{"formula": "α-quartz silica", "case": "substitutional barium on the silicon site", "xc": "DFT (r2SCAN)", "remark": "the spin is unsure; this charge state isn't settled", "local moment on the Ba atom (charge +1, in its PAW sphere) [μB]": 0.00}